{"formula": "o-phase Hf0.5Zr0.5O2(100) on an amorphous SiO2 layer", "case": "mean line of the regular Zr atoms inside the orthorhombic Hf0.5Zr0.5O2 in a stack", "xc": "PBEsol on HSE06 geometries", "remark": "one small model of the interface; the alloy is an ordered stand-in", "standard deviation of the initial-state Zr 3d core-level shift across atoms [eV]": 0.07}